rVV10 run on In5N4 [R-3m] finished: density of states within about 0.2 eV of the Fermi level = 0.091 states/eV per atom